Computed values

[rVV10+SOC] RaMgPH (P3m1, trigonal), +0.5% biaxial strain in the (0001) plane (remark: without LO-TO splitting): highest optical phonon frequency at Γ = 1003 cm⁻¹
[DFT-PBEsol] Zn₇S₄Se₃ (R3m, rhombohedral) (remark: without LO-TO splitting): highest optical phonon frequency at Γ = 333 cm⁻¹
[DFT (r2SCAN)] BeHgMgTe₃ (Imm2, orthorhombic) (remark: without LO-TO splitting): highest optical phonon frequency at Γ = 428 cm⁻¹
[DFT (r2SCAN)] ordered Mg₀.₅Zn₀.₅Hf₀.₂₅Zr₁.₇₅ (I4mm, tetragonal), +3% uniaxial strain along [001], other dimensions held (remark: without LO-TO splitting): highest optical phonon frequency at Γ = 214 cm⁻¹
[DFT (r2SCAN)] Nb₅V (C2/m, monoclinic) (remark: without LO-TO splitting): highest optical phonon frequency at Γ = 199 cm⁻¹
[DFT-PBEsol] Y₆In₂O (Fm3̄m, cubic) (remark: without LO-TO splitting): highest optical phonon frequency at Γ = 362 cm⁻¹
[SevenNet-l3i5 (machine-learned potential)] damiaoite (PtIn₂), +4.5% shear strain between [110] and [001] (remark: without LO-TO splitting): highest optical phonon frequency at Γ = 121 cm⁻¹
[DFT (r2SCAN)] FeRhNi4 (Amm2) (remark: without LO-TO splitting): highest optical phonon frequency at Γ = 273 cm⁻¹